Compound  System  Method  Remark  Minimum bond distance r_min(Co–C) [Å]  max. Co-C bond distance [Å]  Height along the surface normal, measured from the adsorbate-free slab's topmost heavy atom [Å]
0.25 ML O(hcp)/Ru(0001)-(2×2)  Co atom (in C12H9Co2O6; bonded to 5 C) of reacted dicobalt hexacarbonyl tert-butylacetylene (split into C12H9Co2O6 (on O and Ru) and H (on Ru)), θ = 0.57 nm⁻²  r2SCAN+rVV10  other products may be lower  1.73  2.14  1.3